ErGeS [No. 129] | HSEsol | calculated band gap: 0.00 eV
CsLiSnS2 [C2/m] | DD-PBE0 | calculated band gap: 2.50 eV
RbNaMgO2 [No. 15], +1.5% biaxial strain in the (001) plane | DFT-PBEsol | calculated band gap: 2.59 eV
Be8Se7O [P3m1] | hybrid DFT (HSE06) | calculated band gap: 2.97 eV
CaZr2Co2 [No. 139] | r2SCAN-L | calculated band gap: 0.00 eV
ThSiSe [No. 139], +1.5% shear strain between [110] and [001] | DFT (r2SCAN) | calculated band gap: 0.00 eV
InGaAsSb [P-4m2] | DFT-PBEsol | calculated band gap: 0.00 eV
RuPtAgAl3 [No. 38], on the lattice of RuPtCuAl3 | HISS+SOC | calculated band gap: 0.00 eV
HfTiSi [No. 129], +0.8% uniaxial strain along [110] | DFT (r2SCAN) | calculated band gap: 0.00 eV
LaAlCl6 [No. 225] | DD-RSH-CAM (remark: doubtful: the k-points may have missed a band edge, or a crossing of bands) | calculated band gap: 7.57 eV
Ag2ZnGeS4 [No. 7] | BEEF-vdW | calculated band gap: 1.13 eV [observed: Ag2ZnGeS4 (tetragonal, I-42m): band gap 2.5 eV]
AgZn2InSe4 [No. 121], -3% biaxial strain in the (001) plane | GLLB-SC | calculated band gap: 1.17 eV
ZrRuCoP2 [No. 119] | hybrid DFT (HSE06) | calculated band gap: 0.00 eV
Ti3TaIn2 [No. 123], at 10 GPa | DFT-PBEsol | calculated band gap: 0.00 eV
Li2AgAl [No. 216] | rev-vdW-DF2 | calculated band gap: 0.00 eV
MoC [Cmcm] | HSE12 | calculated band gap: 0.00 eV [observed: MoC (phase not stated): band gap 0 eV (a metal, no gap)]
Ba2LaTaO6 [No. 12] | hybrid DFT (HSE06) | calculated band gap: 5.11 eV
ordered CdS0.5Se0.5 [No. 141], +1.5% biaxial strain in the (001) plane | PBEsol+SOC | calculated band gap: 0.00 eV
SbAlSe3 [No. 160] | HSE06+D3 | calculated band gap: 0.93 eV
C2BrNO [No. 2] | r2SCAN+D3(BJ) | calculated band gap: 3.23 eV
CdY2Ag [No. 123], -2.4% biaxial strain in the (001) plane | optB86b-vdW | calculated band gap: 0.00 eV
ScZnGaSi [No. 47] | hybrid DFT (HSE06) | calculated band gap: 0.00 eV
RuCoNiAl3 [No. 99], +1% biaxial strain in the (001) plane | HSE12 | calculated band gap: 0.00 eV
MgSn2S3 [No. 164] | WC | calculated band gap: 0.00 eV
AgLaCoAl2 [No. 123], on the lattice of MgLaCoAl2 | hybrid DFT (HSE06) | calculated band gap: 0.00 eV
In6P4SbAs [Cm], -3% biaxial strain in the (010) plane | r2SCAN0 | calculated band gap: 1.49 eV
Cs2SiP2 [No. 72] | hybrid DFT (HSE06) | calculated band gap: 2.02 eV
CaZn2In [No. 225] | HISS+SOC | calculated band gap: 0.00 eV
SrNi2Si2N [No. 69] | rVV10 | calculated band gap: 0.00 eV
Sc2AlN3 [Immm], at 2.5 GPa | LDA (VWN) | calculated band gap: 0.35 eV
NiAuIn [Imma], +1% uniaxial strain along [010] | BLYP | calculated band gap: 0.00 eV
CaAl2Se4 [No. 97] | PBE0 | calculated band gap: 4.40 eV